DFT results

r2SCAN gives the Ba3Sc2O5S (113) surface (P4/mmm) (top layer half a layer of Sc2S, then 2 O) an unoccupied surface-state position below the conduction band edge of 1.46 eV and a mean in-plane tensile surface stress of -0.3 N/m.
r2SCAN+rVV10 predicts that the (100) surface of BiCuS2 (Pnma) (ending in S over S and Bi2Cu2) has an unoccupied surface-state position below the conduction band edge of 0.46 eV and a mean in-plane tensile surface stress of 1.2 N/m.